DFT results

orthorhombic WPt2Co (space group Cmcm, no. 63) | DFT-HSE06 | magnetic moment: 0.71 μB/atom
TiTa2VS8 (space group P2/m) | rVV10 | magnetic moment: 0.13 μB/atom
orthorhombic Co3Pt5 (space group Pmm2, no. 25) | DFT-r2SCAN | magnetic moment: 0.98 μB/atom
tetragonal Cs2IrCl2Br4 (space group I4/mmm, no. 139) | DFT-r2SCAN | magnetic moment: 0.11 μB/atom
monoclinic VH4 (space group C2/c, no. 15), in the unit cell of SnH4 | DFT (LDA) | magnetic moment: 0.20 μB/atom
Cu4P2O9 (space group Pnma), on the lattice of Ni4P2O9 | DFT-HSE06 | magnetic moment: 0.13 μB/atom
monoclinic BaCuNiF6 (space group C2, no. 5) | PBEsol+U (remark: doubtful: the run may have ended in a false, metastable or unconverged electronic or spin state) | magnetic moment: 0.22 μB/atom
orthorhombic TiCrAs2 (space group Pmc21, no. 26) | BLYP | magnetic moment: 0.50 μB/atom
hexagonal U3RuRh2Sn3 (space group P-6, no. 174) | BEEF-vdW | magnetic moment: 0.69 μB/atom
monoclinic FePd2Ni (space group P2/m, no. 10) | SCAN+rVV10 | magnetic moment: 1.17 μB/atom
trigonal HfZrMoSe6 (space group P312, no. 149) | DFT-HSE06 | magnetic moment: 0.25 μB/atom
tetragonal CrPt5 (space group P4/mmm, no. 123) | DFT-r2SCAN | magnetic moment: 0.40 μB/atom
DyFe3B2 (space group P6/mmm) | DFT-PBEsol (remark: doubtful: a reported test of magnetic order or of stability may not show what is said of it) | magnetic moment: 1.22 μB/atom
rhombohedral ZnMoF6 (space group R-3, no. 148) | N12 | magnetic moment: 0.25 μB/atom
MnCo3Al2 (space group P-3m1), -1.5% uniaxial strain along [0001] | MS1 | magnetic moment: 0.69 μB/atom
tetragonal Fe2WCSn (space group P4/mmm, no. 123), +2% biaxial strain parallel to (001) | DFT-PBEsol | magnetic moment: 0.72 μB/atom
tetragonal ScCu2O4 (space group I41/a, no. 88) | DFT-PBEsol | magnetic moment: 0.11 μB/atom
tetragonal FePt2Ni (space group P4/mmm, no. 123), sheared by +2.25% between the [110] and [001] axes | r2SCAN+SOC | magnetic moment: 1.27 μB/atom
tetragonal K3NiO2 (space group P42/mnm, no. 136), -2% biaxial strain parallel to (110) | DFT-HSE06 | magnetic moment: 0.17 μB/atom
monoclinic Pt5Ni7 (space group Cm, no. 8) | DFT-r2SCAN | magnetic moment: 0.62 μB/atom
Ag3ReF7 (space group Cm) | DFT-PBEsol | magnetic moment: 0.27 μB/atom
NbZrTi2O8 (space group P422) | MN15 | magnetic moment: 0.08 μB/atom
tetragonal Ba2OsP2 (space group I4/mmm, no. 139) | AM05 | magnetic moment: 0.04 μB/atom
HfMn2Ga5 (space group I4/mmm), spins alternating (110) planes | DFT-PBEsol | magnetic moment: 0.00 μB/atom